DFT-r2SCAN gives orthorhombic NiHfGe (Pnma, No. 62) a reflectivity for light of wavelength 450 nm of 47 %, a reflectivity for light of wavelength 550 nm of 49 %, a reflectivity for light of wavelength 633 nm of 52 % and a reflectivity for light of wavelength 650 nm of 53 %.

DFT-r2SCAN gives orthorhombic AlNi₄Ge (Pmc2₁, No. 26) a reflectivity for light of wavelength 450 nm of 47 %, a reflectivity for light of wavelength 550 nm of 55 %, a reflectivity for light of wavelength 633 nm of 60 % and a reflectivity for light of wavelength 650 nm of 61 %.

DFT-r2SCAN predicts that hexagonal Ni₇Er₃B₂ (P6₃/mmc, No. 194) has a reflectivity for light of wavelength 450 nm of 54 %, a reflectivity for light of wavelength 550 nm of 55 %, a reflectivity for light of wavelength 633 nm of 60 % and a reflectivity for light of wavelength 650 nm of 60 %.

DFT-r2SCAN gives KHg2-type Al₂Sr a reflectivity for light of wavelength 450 nm of 59 %, a reflectivity for light of wavelength 550 nm of 62 %, a reflectivity for light of wavelength 633 nm of 57 % and a reflectivity for light of wavelength 650 nm of 56 %.

r²SCAN+rVV10 predicts that rhombohedral Ta₂CTe₂ (R3̄m, No. 166) has a reflectivity for light of wavelength 450 nm of 46 %, a reflectivity for light of wavelength 550 nm of 33 %, a reflectivity for light of wavelength 633 nm of 46 % and a reflectivity for light of wavelength 650 nm of 48 %.

DFT-r2SCAN gives orthorhombic AuTi₂C (Cmcm, No. 63) a reflectivity for light of wavelength 450 nm of 46 %, a reflectivity for light of wavelength 550 nm of 50 %, a reflectivity for light of wavelength 633 nm of 54 % and a reflectivity for light of wavelength 650 nm of 53 %.

DFT-r2SCAN predicts that hexagonal CrMgB₄ (P6/mmm, No. 191) has a reflectivity for light of wavelength 450 nm of 45 %, a reflectivity for light of wavelength 550 nm of 42 %, a reflectivity for light of wavelength 633 nm of 47 % and a reflectivity for light of wavelength 650 nm of 48 %.

DFT-r2SCAN predicts that orthorhombic ReTb₂B₆ (Pbam, No. 55) has a reflectivity for light of wavelength 450 nm of 41 %, a reflectivity for light of wavelength 550 nm of 42 %, a reflectivity for light of wavelength 633 nm of 40 % and a reflectivity for light of wavelength 650 nm of 41 %.